r²SCAN+D3(BJ) predicts that MgCdSSe in Pmn2₁, #31 has an orientationally averaged electronic relative permittivity εr,∞ of 4.780 and a long-wavelength index of refraction (isotropic average) of 2.186.

HSE06 predicts that Hf₂ScN₃ in Immm, #71 has a density of states within about 0.2 eV of the Fermi energy of 0.205 states/eV per atom.

Stillinger-Weber (force field) predicts that Zn₃CdSe₂Te₂ in Pm, #6 (remark: without LO-TO splitting) has a highest optical phonon frequency at Γ of 305 cm-1.

HSE06 gives Ru2Al in P-3m1 (on the lattice of Cu2Al) a total magnetic moment per atom of 0.34 μ_B/atom.

r²SCAN gives MoV₂HfO₆ in R3, #146 (remark: doubtful; without LO-TO splitting) a highest optical phonon frequency at Γ of 676 cm-1.

r²SCAN+rVV10 predicts that ordered TaSe₀.₇₅S₁.₂₅ in P3m1, #156 (on the lattice of Pd4Se3S5) has a theoretical bandgap of 0.00 eV.

HSE06 gives Sc2Ag3 in I4/mmm a theoretical bandgap of 0.00 eV.

DD-r²SCANH gives RbKAuBi in Ama2 a theoretical lowest direct bandgap of 1.828 eV.

r²SCAN predicts that rock-salt InSe in Fm-3m (+2% uniaxial strain along [001]) has a cell volume per atom of 25.3 Å^3/atom.

PET-OMat-S (machine-learned potential) gives TiIr7 in Fm-3m (-1% biaxial strain in the (001) plane) a cell volume per atom of 14.4 Å^3/atom.

r²SCAN predicts that VCuAu₂Te₄ in P4̄2m, #111 has a CBM effective mass of 1.62 m0.

TM predicts that Hg₄PbTe₃Se₂ in C2/m, #12 has a density of states within about 0.2 eV of the Fermi energy of 0.369 states/eV per atom.

r²SCAN gives Ta₂LuGe₂ in I4/mmm, #139 a (ρλ)_c of 40.33 10⁻¹⁶ Ω m².

HSEsol predicts that TiNbTaN₃ in Amm2, #38 has a theoretical bandgap of 0.00 eV.

HSE12s gives Nb₂LiKO₆ in R3m, #160 a theoretical lowest direct bandgap of 4.190 eV.

PBEsol gives GaCd₂Ag in R3m, #160 a density of states within about 0.2 eV of the Fermi energy of 0.298 states/eV per atom, a mean carrier speed at the Fermi energy of 9.807 10⁵ m/s, a modulus of rigidity (Hill average) of 15.53 GPa, a polycrystalline Young's modulus (Hill) of 43.50 GPa, an elastic stiffness constant C11 of 85.43 GPa and an elastic stiffness constant C12 of 63.83 GPa.